Simulation summary

N(O) (next to 2 Zr) in ordered PbZr0.5Ti0.5O3 (Cm) (1-in-18 replacement) was studied in DFT (r2SCAN), where its ΔE_sub equals 5.2 eV.
Pd(Pt) (site 1 of 2) in Pt3Rh (P4/mmm) (biaxial ε∥ = +2.4% on (001), doping level 1/24) was studied in PET-OMat-S (machine-learned potential), where its ΔE_sub equals 0.0 eV.
Sn(As) in scheelite-type lanthanum arsenate (1-in-4 replacement) was studied in PET-OMat-S (machine-learned potential), where its ΔE_sub equals 1.7 eV.
Within PET-OMAD-S (machine-learned potential), Mo(Ta) in NbRhTaTi (F-43m) (1-in-8 replacement) is found to have a ΔE_sub of 0.3 eV.